Task: estimate the r2SCAN+rVV10 result for the reaction AsH3 → AsH2* + H* (with the H going to the surface's O, opening one of the surface's Si-O bonds) on dried amorphous SiO2, with strained, exposed Si and 1.4 free OH per nm² (1.45 nm² cell) (remark: this method missed its lab check on barriers; one patch of a glass that a learned potential made; the slab has a lower form).
Answer: activation energy from the adsorbed state 1.07 eV and ΔE‡ relative to the separated reactants 0.66 eV